DFT results

NiAl(110) on MgF2(110) (rutile structure) | r²SCAN+rVV10 with HSE06 band edges | Schottky barrier Φn 2.70 eV